Computed values

1. LuFeC₂ in Amm2, No. 38: GGA-PBEsol highest magnetic moment on any atom 0.80 Bohr magnetons, volume magnetization μ_0M 0.24 T, absolute spin polarisation at the Fermi level 25 %, energy of the lowest non-ferromagnetic order relative to the ferromagnetic state 16 meV per magnetic atom
2. AgTcO₃ in R3̄c, No. 167: r²SCAN highest magnetic moment on any atom 0.80 Bohr magnetons, volume magnetization μ_0M 0.00 T, absolute spin polarisation at the Fermi level 0.00 %, energy of the lowest non-ferromagnetic order relative to the ferromagnetic state -73 meV per magnetic atom
3. Fe₃(BO₃)₂ in Pnnm, No. 58: HSE highest magnetic moment on any atom 3.49 Bohr magnetons, volume magnetization μ_0M 0.00 T, energy of the lowest non-ferromagnetic order relative to the ferromagnetic state -13 meV per magnetic atom
4. LiGdCu₈Sb₆F₄₈ in R3̄, No. 148: r²SCAN (remark: the magnetic order is undecided) highest magnetic moment on any atom 6.84 Bohr magnetons, volume magnetization μ_0M 0.01 T, energy of the lowest non-ferromagnetic order relative to the ferromagnetic state 0.0 meV per magnetic atom
5. BeZr4Ta2Br12 in P-1: r²SCAN+rVV10 highest magnetic moment on any atom 0.26 Bohr magnetons, volume magnetization μ_0M 0.00 T, energy of the lowest non-ferromagnetic order relative to the ferromagnetic state -9 meV per magnetic atom
6. La₁₃Nd₆O₂₈ in R3m, No. 160: r²SCAN (remark: 4f moments left out) highest magnetic moment on any atom 0.25 Bohr magnetons
7. La4Cu3WO12 in P21/c: r²SCAN+U highest magnetic moment on any atom 0.65 Bohr magnetons, volume magnetization μ_0M 0.00 T, energy of the lowest non-ferromagnetic order relative to the ferromagnetic state -64 meV per magnetic atom
8. Sr₂LaCuNi₂Mo₂O₁₂ in P2₁, No. 4: r²SCAN+U highest magnetic moment on any atom 1.69 Bohr magnetons, volume magnetization μ_0M 0.00 T, energy of the lowest non-ferromagnetic order relative to the ferromagnetic state -10 meV per magnetic atom
9. vanadium(II) phosphate in P4₃32, No. 212: r²SCAN highest magnetic moment on any atom 2.10 Bohr magnetons, volume magnetization μ_0M 0.00 T, energy of the lowest non-ferromagnetic order relative to the ferromagnetic state -275 meV per magnetic atom
10. K2Cu3Ni6O18 in Cmcm: r²SCAN (remark: the magnetic order is undecided) highest magnetic moment on any atom 0.98 Bohr magnetons, volume magnetization μ_0M 0.00 T, energy of the lowest non-ferromagnetic order relative to the ferromagnetic state -5 meV per magnetic atom
11. V₃W in Fm3̄m, No. 225: r²SCAN highest magnetic moment on any atom 0.96 Bohr magnetons, volume magnetization μ_0M 0.00 T, absolute spin polarisation at the Fermi level 0.00 %, energy of the lowest non-ferromagnetic order relative to the ferromagnetic state -15 meV per magnetic atom
12. Mn₃Ni₉Cd₈In in Pm, No. 6: r²SCAN (remark: the magnetic order is undecided) highest magnetic moment on any atom 3.68 Bohr magnetons, volume magnetization μ_0M 0.51 T, absolute spin polarisation at the Fermi level 2 %, energy of the lowest non-ferromagnetic order relative to the ferromagnetic state 3 meV per magnetic atom
13. ZrVSi in I4/mmm, No. 139: r²SCAN highest magnetic moment on any atom 0.86 Bohr magnetons, volume magnetization μ_0M 0.00 T, absolute spin polarisation at the Fermi level 0.00 %, energy of the lowest non-ferromagnetic order relative to the ferromagnetic state -11 meV per magnetic atom
14. KNa₁₁Rh₆F₃₆ in P1, No. 1: r²SCAN (remark: the magnetic order is undecided) highest magnetic moment on any atom 0.59 Bohr magnetons, volume magnetization μ_0M 0.09 T, energy of the lowest non-ferromagnetic order relative to the ferromagnetic state 0.0 meV per magnetic atom
15. AgWO₄ in P1̄, No. 2: r²SCAN+U highest magnetic moment on any atom 0.40 Bohr magnetons, volume magnetization μ_0M 0.00 T, energy of the lowest non-ferromagnetic order relative to the ferromagnetic state -60 meV per magnetic atom
16. Gd₂Ir₃Si in R3̄m, No. 166: r²SCAN highest magnetic moment on any atom 7.06 Bohr magnetons, volume magnetization μ_0M 1.58 T, absolute spin polarisation at the Fermi level 3 %, energy of the lowest non-ferromagnetic order relative to the ferromagnetic state 9 meV per magnetic atom
17. Cu₃O₄ in C2/m, No. 12: r²SCAN+U+rVV10 (remark: the magnetic order is undecided) highest magnetic moment on any atom 0.38 Bohr magnetons, volume magnetization μ_0M 0.16 T, absolute spin polarisation at the Fermi level 100 %, energy of the lowest non-ferromagnetic order relative to the ferromagnetic state 0.2 meV per magnetic atom
18. LaCeNiCu₂ in Cmcm, No. 63: GGA-PBEsol (remark: the magnetic order is undecided) highest magnetic moment on any atom 0.12 Bohr magnetons, volume magnetization μ_0M 0.02 T, absolute spin polarisation at the Fermi level 8 %, energy of the lowest non-ferromagnetic order relative to the ferromagnetic state 0.0 meV per magnetic atom
19. WSi₂O₆ in Pbcn, No. 60: r²SCAN+U highest magnetic moment on any atom 0.87 Bohr magnetons, volume magnetization μ_0M 0.00 T, energy of the lowest non-ferromagnetic order relative to the ferromagnetic state -42 meV per magnetic atom
20. Ni2Al2O2(AsO3)(AsO4) in P21/m: r²SCAN+U highest magnetic moment on any atom 1.70 Bohr magnetons, volume magnetization μ_0M 0.00 T, energy of the lowest non-ferromagnetic order relative to the ferromagnetic state -2 meV per magnetic atom
21. Gd₂YO₃ClF₂ in P4/nmm, No. 129: r²SCAN+rVV10 highest magnetic moment on any atom 6.85 Bohr magnetons, volume magnetization μ_0M 0.00 T, energy of the lowest non-ferromagnetic order relative to the ferromagnetic state -4 meV per magnetic atom
22. Nd₁₅Al₁₆O₄₈ in R32, No. 155: r²SCAN (remark: 4f moments left out; the magnetic order is undecided) highest magnetic moment on any atom 0.36 Bohr magnetons, volume magnetization μ_0M 0.04 T, absolute spin polarisation at the Fermi level 74 %, energy of the lowest non-ferromagnetic order relative to the ferromagnetic state 3 meV per magnetic atom
23. CuTiS₂ in R3m, No. 160: r²SCAN (remark: the magnetic order is undecided) highest magnetic moment on any atom 0.16 Bohr magnetons, volume magnetization μ_0M 0.04 T, absolute spin polarisation at the Fermi level 20 %, energy of the lowest non-ferromagnetic order relative to the ferromagnetic state -1 meV per magnetic atom
24. Cu3CdO4 in Pm-3n: r²SCAN+U highest magnetic moment on any atom 0.60 Bohr magnetons, volume magnetization μ_0M 0.00 T, energy of the lowest non-ferromagnetic order relative to the ferromagnetic state -70 meV per magnetic atom
25. NaPd₄ in I4/m, No. 87: r²SCAN highest magnetic moment on any atom 0.25 Bohr magnetons, volume magnetization μ_0M 0.14 T, absolute spin polarisation at the Fermi level 60 %, energy of the lowest non-ferromagnetic order relative to the ferromagnetic state 8 meV per magnetic atom
26. Cu13Ta3Nb9O36 in P1: r²SCAN (remark: the magnetic order is undecided) highest magnetic moment on any atom 0.09 Bohr magnetons, volume magnetization μ_0M 0.00 T, absolute spin polarisation at the Fermi level 7 %, energy of the lowest non-ferromagnetic order relative to the ferromagnetic state 12 meV per magnetic atom
27. TiMnAl in Cmcm, No. 63: r²SCAN highest magnetic moment on any atom 3.08 Bohr magnetons, volume magnetization μ_0M 0.46 T, absolute spin polarisation at the Fermi level 30 %, energy of the lowest non-ferromagnetic order relative to the ferromagnetic state 21 meV per magnetic atom
28. MnAlAs₂ in P3m1, No. 156: r²SCAN highest magnetic moment on any atom 3.99 Bohr magnetons, volume magnetization μ_0M 0.56 T, absolute spin polarisation at the Fermi level 100 %, energy of the lowest non-ferromagnetic order relative to the ferromagnetic state 23.5 meV per magnetic atom
29. Mn₅GeB₂ in I4/mcm, No. 140: r²SCAN highest magnetic moment on any atom 2.65 Bohr magnetons, volume magnetization μ_0M 1.44 T, absolute spin polarisation at the Fermi level 25 %, energy of the lowest non-ferromagnetic order relative to the ferromagnetic state 39 meV per magnetic atom
30. Pb₂Gd₂O₇ pyrochlore: r²SCAN highest magnetic moment on any atom 6.87 Bohr magnetons, volume magnetization μ_0M 0.00 T, energy of the lowest non-ferromagnetic order relative to the ferromagnetic state -2 meV per magnetic atom
31. Gd₆CmO₁₂ in R3̄, No. 148: r²SCAN (remark: the magnetic order is undecided) highest magnetic moment on any atom 6.83 Bohr magnetons, volume magnetization μ_0M 0.00 T, energy of the lowest non-ferromagnetic order relative to the ferromagnetic state -1 meV per magnetic atom
32. NbIn₇Sb₈ in F4̄3m, No. 216: r²SCAN+rVV10 highest magnetic moment on any atom 1.29 Bohr magnetons, volume magnetization μ_0M 0.00 T, energy of the lowest non-ferromagnetic order relative to the ferromagnetic state -19 meV per magnetic atom